Computed values

formula & space group & functional & result & experimental value \\
\hline
SrMoON₂ & P1 & GW (G₀W₀@r2SCAN) & calculated minimum direct energy gap 1.84 eV; spectral weight of the quasiparticle peak at the VBM 0.73; QP renormalization factor Z_CBM 0.75; calculated band-gap energy (incl. SOC) 1.83 eV; calculated min. direct gap (incl. SOC) 1.83 eV & - \\
CrTi₃V₂(PO₄)₆ & R3 & r2SCAN+U & atomic volume 12 Å³ per atom & - \\
Mg₇PtGe₂ & P3m1 & r2SCAN & interband part of Im ε(ω) at a photon energy of 3 eV 24; interband part of Im ε(ω) at a photon energy of 5 eV 6.1 & - \\
CsNaCdS₂ & I-4m2 & HSE06 & calculated band-gap energy 2.8 eV & - \\
Ni2In-type BaF₂ & - & r2SCAN & energy above the ground-state hull 95 meV per atom; crystal binding energy relative to isolated atoms 5.35 eV/atom; density ρ 5.77 g/cm^3 & BaF2 (Fm-3m): cohesive energy = 366.7 kcal/mol; BaF2 (cubic, Fm-3m): density = 4.83 g/cm³ (298 K) \\
K₂CeTeO₆ & Fm-3m & r2SCAN shifted to the HSE06 gap & static refractive index n(0) 1.95; clamped-ion dielectric permittivity ε(∞) 3.79; index of refraction n for 589 nm light 2.01; Abbe number Vd 19; lowest photon energy with direct absorption coefficient α_dir ≥ 1 μm⁻¹ 3.70 eV; calculated absorption onset relative to the band gap 0.37 eV & - \\
LaCrReO6 & P-31c & r2SCAN+U & nearest-neighbour bond length d(Re–O) 1.92 angstrom; nearest-neighbour bond length d(Cr–O) 1.97 angstrom; nearest-neighbour bond length d(La–O) 2.45 angstrom & - \\
K2MnAuS4 & Fddd & r2SCAN+rVV10 & magnetic moment on the gold atom -0.07 μ_B; magnetic moment on the manganese atom 2.26 μ_B; magnetic moment on the sulfur atom -0.07 μ_B & - \\
C5H9NO & P21/c & r2SCAN+rVV10 & N 2p PDOS per atom integrated over occupied states 3.1; centroid of the occupied N 2p PDOS (E_VBM = 0) -4.26 eV & - \\
Zr₂Zn₂Ga & Cmmm & r2SCAN & interband part of Im ε(ω) at a photon energy of 0.5 eV 47; interband part of Im ε(ω) at a photon energy of 0.75 eV 44; interband part of Im ε(ω) at a photon energy of 1 eV 35; interband part of Im ε(ω) at a photon energy of 1.25 eV 27; interband part of Im ε(ω) at a photon energy of 1.5 eV 21; interband part of Im ε(ω) at a photon energy of 2 eV 19 & - \\
NaAg₂Bi₃Se₆ & C2/m & r2SCAN+rVV10 & Ag 4d PDOS per atom integrated over occupied states 9.9; centroid of the occupied Ag 4d PDOS (E_VBM = 0) -3.48 eV; Bi 6s PDOS per atom integrated over occupied states 2.0; centroid of the occupied Bi 6s PDOS (E_VBM = 0) -10.53 eV; Bi 6p PDOS per atom integrated over occupied states 2.3; Se 4p PDOS per atom integrated over occupied states 4.7 & - \\
Y₂PtGe₂ & P4/mbm & r2SCAN & interband part of Im ε(ω) at a photon energy of 0.5 eV 30; interband part of Im ε(ω) at a photon energy of 0.75 eV 20; interband part of Im ε(ω) at a photon energy of 1 eV 19; interband part of Im ε(ω) at a photon energy of 1.25 eV 19; interband part of Im ε(ω) at a photon energy of 1.5 eV 15; interband part of Im ε(ω) at a photon energy of 2 eV 19 & - \\
KLiAgF₆ & C2 & r2SCAN & energy above the ground-state hull 37 meV per atom; crystal binding energy relative to isolated atoms 3.15 eV/atom; density ρ 3.19 g/cm^3 & - \\
Ti₂MnAu & P4/mmm & r2SCAN & reflectance (λ = 450 nm) 45 %; reflectance (λ = 550 nm) 51 %; reflectance (λ = 633 nm) 53 %; reflectance (λ = 650 nm) 55 % & - \\
SrAg₂Te₂ & C2/c & r2SCAN+rVV10 & heat of formation -0.8 eV/atom & - \\
Ca4Pd7Au6 & Im-3m & r2SCAN & heat of formation -0.6 eV/atom & - \\